Calculated properties

Task: estimate the PET-OMat-S+D3(BJ) (machine-learned potential) result for In₂GaAsSb₂ (P3m1) (at 3 GPa).
Answer: lowest optical-branch frequency at the BZ center (negative for an imaginary mode) 25.16 cm-1